Calculated properties

According to DFT-r2SCAN, W6C5 (C2/m) has a formation energy per atom of 0.10 eV/atom. According to DFT (LDA), a sheet of ZrTiTe2P (remark: doubtful: it includes the strain energy of another functional's geometry) has a formation energy per atom of -1.01 eV/atom. According to MACE-MPA-0 (machine-learned potential), ZnPd4Mn (P21/m) (remark: not the ground state) has a formation energy per atom of -0.36 eV/atom. According to PBE+D3(BJ), ZrSeTe (P3m1) has a formation energy per atom of -1.12 eV/atom.